Calculated properties

As3 Ga2 In1 (I-4m2, #119), +1.2% biaxial strain in the (001) plane by PBE+D3(BJ) => energy difference ΔE with respect to the unstrained lattice 2.100 meV per atom, avg. in-plane stress (+ = tension) 1.054 GPa
FeNi2 (I4/mmm), +0.8% biaxial strain in the (001) plane by EAM (force field) => energy difference ΔE with respect to the unstrained lattice 0.893 meV per atom, avg. in-plane stress (+ = tension) 1.678 GPa